Simulation summary

With LAK, we obtain for Zn5CdTe6 (P31m) (remark: doubtful: it includes the strain energy of another functional's geometry) an energy of mixing ΔE_mix (reference states: ZnTe and CdTe, both in space group P63mc) of 5.416 meV per atom.